| Crystal | Method | Remark | Result |
|---|---|---|---|
| a single Pd adatom on bare tetragonal W2N(001), of the β-Mo2N type | rev-vdW-DF2 | the surface is metastable, as it has a lower form | adatom–W bond length (shortest) at the most stable site 2.73 Å; Δz from the clean surface's topmost atom, at the most stable binding site 1.53 Å; q_Bader at the most stable adsorption site -0.53 e; adatom local spin magnetic moment, magnitude, by Hirshfeld analysis at the energetically most favourable site 0.00 Bohr magnetons |
| single B atom adsorbed on W(100) | r2SCAN+rVV10 | the slab's magnetism may be an artefact | nearest-neighbor W distance at the saddle point of the minimum-barrier hop 2.08 Å; height above the topmost atom of the clean surface at the saddle point of the lowest-barrier hop 0.38 Å; q_Bader(TS), lowest-barrier hop -0.82 e; abs(μ_spin) on the adatom (Hirshfeld, easiest-hop saddle) 0.00 Bohr magnetons |